Within r2SCAN+rVV10, CrThS₃ in Pnma, No. 62 is found to have a bulk modulus of 83 GPa.

ordered Cs₁.₅Rb₀.₅PbSn in Cc, No. 9 was studied in r2SCAN+rVV10, where its magnetic moment per atom equals 0.0 Bohr magnetons per atom.